DFT results

compound; symmetry; case; theory; remark; result; expt.
gamma-TiAl; P4/mmm; -0.5% uniaxial strain along [001]; DFT (r2SCAN); -; "DOS within ~0.2 eV of EF 0.793 states/eV per atom; mean carrier speed at the Fermi energy 4.086 10⁵ m/s; strain-induced change in total energy 0.165 meV per atom; σ_uniaxial (tensile > 0) -0.738 GPa"; -
Al3AsS3; Cm; -; GW (G0W0@r2SCAN); -; "computed smallest valence-to-conduction band gap at the same k-point 2.849 eV; median optical transition energy 7.461 eV"; -
Mg₇Sn; Fm3̄m, No. 225; +2% biaxial strain in the (001) plane; HSEsol; -; DOS within ~0.2 eV of EF 0.308 states/eV per atom; -
UPtSb; P63/mmc; -; DFT (r2SCAN); "doubtful: this method may have relaxed the cell to another structure than the given one; without LO-TO splitting"; maximum zone-center phonon frequency (no LO-TO splitting) 137 cm⁻¹; -
CoGe₂Hf₂; C2/m, No. 12; at 15 GPa; DFT-PBEsol; -; cell volume per atom 15 A^3/atom; -
MnCo4Te6; R-3; -3% biaxial strain in the (0001) plane, other dimensions held; DFT (r2SCAN); "not the ground state; doubtful"; "strain-induced change in total energy 19.62 meV per atom; mean in-plane normal stress in the tension-positive convention -5.687 GPa"; -
Al₂As₂In₃Sb₃; R3m, No. 160; -; r2SCANh; -; computed electronic band gap 0.3 eV; -
Be₃HgS₇Zn₃; R3m, No. 160; -; hybrid DFT (HSE06); -; "ρ_calc 4.230 g/cm3; avg. NN distance rNN 2.202 angstrom; unit-cell parameter a 3.694 angstrom; c 64.59 angstrom; avg. NN distance at the Be site (4 neighbors) 2.186 angstrom"; -
CrO₂Sn; P6₃/mmc, No. 194; spins up-up-down-down; DFT (LDA); -; computed electronic band gap 0.0 eV; -
titanium dioxide; P6₃/mmc, No. 194; -; DD-PBE0; -; computed electronic band gap 6.4 eV; TiO2 (phase not stated): band gap = 3.0 eV (bulk)
CuGa₂MnRh₂Ti₂; P4̄m2, No. 115; -; hybrid DFT (HSE06); -; softest optical mode frequency at q = 0 (negative if unstable) 125.8 cm⁻¹; -
Ru2CoAl; P4/mmm; -; optPBE-vdW; -; bulk elastic modulus 217 GPa; -